{"formula": "K₃NaS₄O₁₀", "sg": "Pm", "xc": "DFT-PBEsol", "mean distance from K to its 7 nearest neighbours [Å]": 2.813, "mean distance from Na to its 7 nearest neighbours [Å]": 2.638}
{"formula": "K₂Li₃I₅", "sg": "C2/m", "xc": "DFT-HSE06", "mean distance from K to its 7 nearest neighbours [Å]": 3.636}
{"formula": "K₂S₂O₅", "sg": "P2₁/m", "xc": "DFT-PBEsol", "mean distance from K to its 7 nearest neighbours [Å]": 2.833}